At the PBEsol level, CoNiAl2 in P4/mmm, #123 shows a mass density of 6.186 g/cm^3, a mean nearest-neighbour distance of 2.464 angstrom, a mean Ni–neighbor distance (8 nearest neighbors) of 2.464 angstrom and a mean Co–neighbor distance (8 nearest neighbors) of 2.464 angstrom.

According to r2SCAN, PdNiSi4 in P4/mmm has a density of states within about 0.2 eV of the Fermi energy of 0.293 states/eV per atom, a Drude ħω_p (rms average over x, y and z) of 5.425 eV, a Drude plasma frequency for light polarized in the basal plane of 5.240 eV, an intraband plasma energy for polarisation parallel to the c axis of 5.778 eV, a ρ_0λ averaged over transport directions of 13.55 10⁻¹⁶ Ω m² and a basal-plane resistivity scaling figure of merit (ρ_0λ) of 14.89 10⁻¹⁶ Ω m².